Calculated properties

Q: What does HSE06 give for trigonal ordered Rb1.5Li0.5MnCl4 (space group P-3m1)?
A: The max. abs. magnetic moment per Mn atom (within atomic spheres) is 4.28 Bohr magnetons.

Task: estimate the HSE06 result for triclinic KAg2MnBr6 (space group P1).
Answer: max. abs. magnetic moment per Mn atom (within atomic spheres) 4.54 Bohr magnetons, max. abs. magnetic moment per Ag atom (within atomic spheres) 0.27 Bohr magnetons and max. abs. magnetic moment per Br atom (within atomic spheres) 0.14 Bohr magnetons

Task: estimate the HSE06 result for monoclinic Ce5AcN6 (space group C2/m).
Answer: max. abs. magnetic moment per Ce atom (within atomic spheres) 0.89 Bohr magnetons

Task: estimate the HSE06 result for Na3Cu(NO3)(P2O7)·3H2O (space group P21/m).
Answer: max. abs. magnetic moment per Cu atom (within atomic spheres) 0.78 Bohr magnetons

Task: estimate the HSE06 result for orthorhombic La2Mo2O7 (space group Pnnm).
Answer: max. abs. magnetic moment per Mo atom (within atomic spheres) 0.68 Bohr magnetons

Task: estimate the HSE06 result for monoclinic Cr(BF4)F (space group C2/c).
Answer: max. abs. magnetic moment per Cr atom (within atomic spheres) 3.11 Bohr magnetons

Q: What does HSE06 give for monoclinic Ba2MoF8 (space group C2/m)?
A: The max. abs. magnetic moment per Mo atom (within atomic spheres) is 1.08 Bohr magnetons.

Q: What does HSE06 give for WP4O12 (space group C2/c)?
A: The max. abs. magnetic moment per W atom (within atomic spheres) is 0.91 Bohr magnetons.

Task: estimate the HSE06 result for orthorhombic YMo2F11 (space group Ibam).
Answer: max. abs. magnetic moment per Mo atom (within atomic spheres) 1.14 Bohr magnetons

Q: What does HSE06 give for tetragonal LiFeBr4 (space group I-4)?
A: The max. abs. magnetic moment per Fe atom (within atomic spheres) is 3.94 Bohr magnetons and the max. abs. magnetic moment per Br atom (within atomic spheres) is 0.13 Bohr magnetons.

Q: What does HSE06 give for Ag2UO2(PO4)2 (space group C2/m)?
A: The max. abs. magnetic moment per Ag atom (within atomic spheres) is 0.55 Bohr magnetons.

Q: What does HSE06 give for monoclinic Li2Mn3RhO8 (space group C2/m)?
A: The max. abs. magnetic moment per Mn atom (within atomic spheres) is 3.34 Bohr magnetons.

Task: estimate the HSE06 result for tetragonal CsBa2Fe2F11 (space group I4/mmm).
Answer: max. abs. magnetic moment per Fe atom (within atomic spheres) 4.10 Bohr magnetons

Q: What does HSE06 give for cubic Pb2CrTaO6 (space group Fm-3m)?
A: The max. abs. magnetic moment per Cr atom (within atomic spheres) is 2.43 Bohr magnetons.

Q: What does HSE06 give for monoclinic Na3Tl3CrBr8 (space group C2/m)?
A: The max. abs. magnetic moment per Cr atom (within atomic spheres) is 3.61 Bohr magnetons.

Q: What does HSE06 give for monoclinic CaFeF5 (space group C2/c)?
A: The max. abs. magnetic moment per Fe atom (within atomic spheres) is 4.09 Bohr magnetons and the max. abs. magnetic moment per F atom (within atomic spheres) is 0.11 Bohr magnetons.

Q: What does HSE06 give for tetragonal Cs2CaU2O7 (space group I4/mmm)?
A: The max. abs. magnetic moment per U atom (within atomic spheres) is 0.83 Bohr magnetons.

Q: What does HSE06 give for rhombohedral MnGeF6 (space group R-3)?
A: The max. abs. magnetic moment per Mn atom (within atomic spheres) is 4.30 Bohr magnetons.

Q: What does HSE06 give for Bi25FeO40 (space group P23)?
A: The max. abs. magnetic moment per Fe atom (within atomic spheres) is 3.81 Bohr magnetons and the max. abs. magnetic moment per O atom (within atomic spheres) is 0.16 Bohr magnetons.

Task: estimate the HSE06 result for orthorhombic Ag2RuO4 (space group Pnma).
Answer: max. abs. magnetic moment per Ru atom (within atomic spheres) 0.83 Bohr magnetons and max. abs. magnetic moment per O atom (within atomic spheres) 0.21 Bohr magnetons

Q: What does HSE06 give for monoclinic SrAgCrF6 (space group P2_1/c)?
A: The max. abs. magnetic moment per Cr atom (within atomic spheres) is 2.41 Bohr magnetons.

Task: estimate the HSE06 result for rhombohedral K2Mn(OH)6 (space group R-3).
Answer: max. abs. magnetic moment per Mn atom (within atomic spheres) 2.69 Bohr magnetons

Task: estimate the HSE06 result for triclinic MgMn2(PO4)2F2 (space group P-1).
Answer: max. abs. magnetic moment per Mn atom (within atomic spheres) 3.38 Bohr magnetons

Task: estimate the HSE06 result for monoclinic Ba4LuPt3O12 (space group C2/m).
Answer: max. abs. magnetic moment per Pt atom (within atomic spheres) 0.14 Bohr magnetons and max. abs. magnetic moment per O atom (within atomic spheres) 0.12 Bohr magnetons